Calculated properties

DFT (r2SCAN) gives an In atom (neighbours O at 2.01, 2.11, 2.20, 2.22 and 2.30 Å; nearest metal Ga at 3.13 Å; 4.67 Å from the defect) at an O vacancy (charge +1; the missing O was bonded to 1 In, 1 Ga and 1 Zn; nearest metals Ga at 1.9 Å, Zn at 2.3 Å, In at 2.5 Å, Zn at 3.2 Å and In at 3.4 Å) in amorphous-phase InGaZnO₄ (remark: not checked against measurements; a learned potential made the glass; it may ionize in a larger cell; this method's Ga and In couplings were 30 to 70% too small in two measured radicals; the isotropic part lacks core polarization; this form is never the stable one in HSE06) a ¹¹⁵In Fermi contact hyperfine coupling of 177 MHz, a ¹¹⁵In hyperfine interaction along the principal axis of weakest coupling of 173 MHz, a ¹¹⁵In A-tensor principal value (middle by absolute value) of 173 MHz and a principal ¹¹⁵In hyperfine coupling constant of greatest magnitude of 184 MHz.